crystal	case	method	remark	result
the aqueous cleavage of the Si-O bond of SiF3-OSiH3 (a cluster model of SiO2) by acid hydrolysis with H3O⁺	6 further explicit waters, etchant at 1 mol/L, associative path	ωB97M-V/SMD//B3LYP-D4	this method missed its lab check; no saddle was found, so a constrained structure stands in for it; probably too high, as the hydronium must stay beside the bond	ΔG(isolated reactants → Si–O cleavage TS4) at 25 °C 42.5 kJ mol⁻¹
the aqueous cleavage of the Si-N bond of Si(CH3)2(NH2)-NHSiH3 (a cluster model of SiCN) by H2F3⁻	3 further explicit waters, etchant at 1 mol/L, associative path	r2SCAN-D4/SMD//B3LYP-D4	this method missed its lab check; in ωB97M-V/SMD it lies below a neighboring minimum, so is no barrier from that side	ΔG(isolated reactants → Si–N cleavage TS4) at 25 °C -22.0 kJ mol⁻¹